Computed values

formula, space group, functional, result, experiment
CaMgC3, Pmn21, PET-MAD-S 1.6 (machine-learned potential), Voigt–Reuss–Hill shear modulus 33.36 GPa; polycrystalline Young's modulus (Hill) 87.72 GPa; highest Γ-point phonon frequency of the simulation cell 1796 1/cm; Hill-averaged Poisson ratio 0.315; polycrystalline longitudinal elastic wave velocity v_l 7.355 km/s; transverse elastic wave velocity in the polycrystal 3.825 km/s, -
tetragonal Ba2S2Se2Ta, "I4/mmm, no. 139", PET-MAD-S 1.6 (machine-learned potential), Voigt–Reuss–Hill shear modulus 30.32 GPa; polycrystalline Young's modulus (Hill) 77.49 GPa; elastic stiffness constant C11 127.1 GPa; elastic stiffness constant C12 36.56 GPa; elastic stiffness constant C13 27.67 GPa; elastic stiffness constant C33 93.12 GPa, -
monoclinic ordered CuInSe1.5S0.5, "C2, no. 5", r²SCAN, Voigt–Reuss–Hill shear modulus 24.41 GPa; polycrystalline Young's modulus (Hill) 64.99 GPa; alloy formation enthalpy from the I-42d parent compounds CuInSe2 and CuInS2 1.870 meV atom⁻¹; Hill-averaged Poisson ratio 0.331; polycrystalline longitudinal elastic wave velocity v_l 4.198 km/s; transverse elastic wave velocity in the polycrystal 2.110 km/s, -
monoclinic La4Pd3Rh, "Cm, no. 8", MACE-MPA-0 (machine-learned potential), Voigt–Reuss–Hill shear modulus 17.37 GPa; polycrystalline Young's modulus (Hill) 47.74 GPa; highest Γ-point phonon frequency of the simulation cell 116.4 1/cm; alloy formation enthalpy from the Cmcm parent compounds LaRh and LaPd -10.12 meV atom⁻¹; Hill-averaged Poisson ratio 0.374; polycrystalline longitudinal elastic wave velocity v_l 3.290 km/s, -
rhombohedral AgAl3Cu3, "R3m, no. 160", EAM (force field), Voigt–Reuss–Hill shear modulus 30.28 GPa; polycrystalline Young's modulus (Hill) 82.28 GPa; elastic stiffness constant C11 148.1 GPa; elastic stiffness constant C12 80.71 GPa; elastic stiffness constant C13 71.93 GPa; elastic stiffness constant C33 131.3 GPa, -
cubic AsCu3Se4, "P-43m, no. 215", SevenNet-0 (machine-learned potential), Voigt–Reuss–Hill shear modulus 8.36 GPa; polycrystalline Young's modulus (Hill) 23.88 GPa; elastic stiffness constant C11 63.68 GPa; elastic stiffness constant C12 52.01 GPa; elastic stiffness constant C44 10.64 GPa; Hill-averaged Poisson ratio 0.429, "AsCu3Se4 (I-42m): shear modulus = 25.2 GPa (298 K, ultrasound), Young's modulus = 70 GPa (298 K)"
Ca3Ni7Si2, R-3m, MACE-MPA-0 (machine-learned potential), Voigt–Reuss–Hill shear modulus 42.26 GPa; polycrystalline Young's modulus (Hill) 109.3 GPa; elastic stiffness constant C11 139.0 GPa; elastic stiffness constant C12 54.39 GPa; elastic stiffness constant C13 60.37 GPa; elastic stiffness constant C33 170.2 GPa, -
rhombohedral GeMgO6Y2, "R-3, no. 148", PBEsol, Voigt–Reuss–Hill shear modulus 63.09 GPa; polycrystalline Young's modulus (Hill) 164.2 GPa; elastic stiffness constant C11 280.1 GPa; elastic stiffness constant C12 123.3 GPa; elastic stiffness constant C13 52.00 GPa, -
orthorhombic ordered NbMo0.5W2.5, "Immm, no. 71", MACE-MPA-0 (machine-learned potential), Voigt–Reuss–Hill shear modulus 122.0 GPa; polycrystalline Young's modulus (Hill) 324.9 GPa; highest Γ-point phonon frequency of the simulation cell 248.9 1/cm; alloy formation enthalpy from the Immm parent compounds NbMo3 and NbW3 6.460 meV atom⁻¹; Hill-averaged Poisson ratio 0.331; polycrystalline longitudinal elastic wave velocity v_l 5.649 km/s, -
Sn4Cd3HgS8, P-3m1, PET-OMat-S (machine-learned potential), Voigt–Reuss–Hill shear modulus 8.39 GPa; polycrystalline Young's modulus (Hill) 21.76 GPa; elastic stiffness constant C11 70.09 GPa; elastic stiffness constant C12 21.58 GPa; elastic stiffness constant C13 3.37 GPa; elastic stiffness constant C33 14.33 GPa, -
tetragonal Fe2NiPd5, "I4/mmm, no. 139", EAM (force field), Voigt–Reuss–Hill shear modulus 55.81 GPa; polycrystalline Young's modulus (Hill) 152.1 GPa; highest Γ-point phonon frequency of the simulation cell 246.3 1/cm; alloy formation enthalpy from the Pm-3m parent compounds Ni3Fe and Pd3Fe 20.32 meV atom⁻¹; Hill-averaged Poisson ratio 0.363; polycrystalline longitudinal elastic wave velocity v_l 4.929 km/s, -
Y4SeS7, P1, SevenNet-0+D3(BJ) (machine-learned potential), Voigt–Reuss–Hill shear modulus 19.15 GPa; polycrystalline Young's modulus (Hill) 52.59 GPa; highest Γ-point phonon frequency of the simulation cell 459.2 1/cm; alloy formation enthalpy from the C2/m parent compounds YS2 and YSe2 9.362 meV atom⁻¹; Hill-averaged Poisson ratio 0.373; polycrystalline longitudinal elastic wave velocity v_l 4.884 km/s, -